DFT results

We ran EV93 on orthorhombic Sr2Ba2SbBr5 (Immm, orthorhombic) and found that its mean electronic dielectric constant ε_∞ is 3.938 and its zero-frequency electronic refractive index (directional average) is 1.984.